crystal  symmetry  functional  mean atoms-in-molecules (AIM) basin volume for Pd [Å3]  mean atoms-in-molecules (AIM) basin volume for Pt [Å3]  mean atoms-in-molecules (AIM) basin volume for Ga [Å3]
Pd2PtGa  Fmmm  r²SCAN  15.4  17.6  10.9